DFT results

When SrAgO2 [No. 123] is calculated with MACE-MPA-0 (machine-learned potential), the c44 is 18.90 GPa, the Poisson's ratio from the Hill-averaged bulk and shear moduli is 0.287, the vL (polycrystal) is 4.707 km s⁻¹, the transverse sound velocity vt of the polycrystalline aggregate is 2.573 km s⁻¹ and the ΘD (elastic) is 343.9 K.
We ran PET-OMAD-S+D3(BJ) (machine-learned potential) on RbLi2BN2 [No. 139] and found that its c44 is 22.64 GPa, its Poisson's ratio from the Hill-averaged bulk and shear moduli is 0.316, its vL (polycrystal) is 5.522 km s⁻¹, its transverse sound velocity vt of the polycrystalline aggregate is 2.862 km s⁻¹ and its ΘD (elastic) is 420.6 K.
We ran MACE-MPA-0 (machine-learned potential) on Li2GaBO4 [No. 82] and found that its c44 is 107.2 GPa, its Poisson's ratio from the Hill-averaged bulk and shear moduli is 0.249, its vL (polycrystal) is 7.514 km s⁻¹, its transverse sound velocity vt of the polycrystalline aggregate is 4.343 km s⁻¹ and its ΘD (elastic) is 683.4 K.
When Cd7S2Se2Te3 [No. 160] is calculated with PET-OMat-S+D3(BJ) (machine-learned potential), the c44 is 10.82 GPa, the Poisson's ratio from the Hill-averaged bulk and shear moduli is 0.369, the vL (polycrystal) is 3.419 km s⁻¹, the transverse sound velocity vt of the polycrystalline aggregate is 1.557 km s⁻¹ and the ΘD (elastic) is 168.0 K.